Simulation summary

[HSE06+D3] PbMnBr4 (P2/m), sheet, 2 layers: ionization potential = 7.24 eV
[LDA] ZrSe2Cl2, 2D sheet: ionization potential = 6.08 eV
[r2SCAN+D3(BJ)] Sn3S4Se2 (C2/m), sheet, 2 layers: ionization potential = 6.44 eV
[HSEsol] SrScCuTe3 (P21/m), (010) facet, 4.2 Å film: ionization potential = 5.89 eV
[SG4] TaMoSe4, 2D sheet: ionization potential = 5.28 eV
[LDA] 2H-CdI2 (P-3m1), sheet, 1 layer: ionization potential = 6.37 eV
[r²SCAN] 2H-YCuO2 (P63/mmc), (11-20) facet, 5.3 Å film: ionization potential = 3.68 eV
[HSE12s] bismuth selenobromide, V_{Se}^× in a sheet, 36-atom cell (remark: doubtful): ionization potential = 6.21 eV
[WC] Y2ScAlO6 (P21/c), (010) facet, 8.3 Å film: ionization potential = 5.92 eV
[HSE] AgZnGaTe3 (Cm), (010) facet, 4.3 Å film: ionization potential = 5.69 eV
[HSE] hexagonal gadolinium oxide (P-3m1), (11-20) facet, 3.7 Å film: ionization potential = 5.15 eV
[r2SCAN+D3(BJ)] Ca2MgAsSb (Cmc21), (100) surface, 8.8 Å film: ionization potential = 3.86 eV
[GGA-PBEsol] Li3OsO4 (C2/m), (010) facet, 5.8 Å film (remark: not the ground state; doubtful: the cell isn't fully relaxed): ionization potential = 4.58 eV
[r²SCAN] Pb3CdS4 (Imm2), (100) facet, 10.1 Å film: ionization potential = 5.12 eV
[HSE] Li4IrO4 (I4/m), (110) facet, 10.1 Å film (remark: not the ground state): ionization potential = 4.98 eV
[mBEEF] YLuS3 (Cmcm), (110) surface, 7.1 Å film: ionization potential = 5.92 eV
[HISS] Pb2RuBiO6, (001) film, about 8 Å thick (on the ordered crystal's own axes), with Sr for the outermost Pb: ionization potential = 4.39 eV
[HISS] arsenic telluride, 2D sheet: ionization potential = 5.23 eV
[r2SCAN+SOC] BaSrAgBi (F-43m), (110) surface, 8.6 Å film: ionization potential = 2.87 eV
[HISS] CdSn3Te4 (P4/mmm), (110) facet, 12.4 Å film: ionization potential = 4.50 eV
[HSE12s] TeSe (P212121), (001) facet, 5.6 Å film (remark: doubtful: this k-mesh is coarse for a metal): ionization potential = 5.01 eV
[HSE] CrClBr2 (C2/m), 2D sheet, 2 layers: ionization potential = 7.59 eV
[TASK] Pb2CdSe2Te (P-3m1), (11-20) surface, 8.6 Å film: ionization potential = 5.05 eV
[LDA] MgAg2GeO4 (I-4), (100) facet, 12.5 Å film: ionization potential = 6.36 eV